Compound  Space group  System  Theory  Remark  Result
Mg$_2$Cd$_4$S$_3$Se$_3$  #156  P = 4 GPa  GLLB-SC  -  m$_e$* 0.20 m_e
Sn$_4$S$_3$Se$_5$  #8  -  PBEsol+D3  doubtful  m$_e$* 0.30 m_e
NiClI  -  two-dimensional structure, +2.4% in-plane biaxial strain  rSCAN  doubtful  highest spin moment of any atom 1.485 Bohr magnetons
Li$_2$HfMoO$_6$  #146  -  PET-OMAD-S (machine-learned potential)  -  incompressibility 109 GPa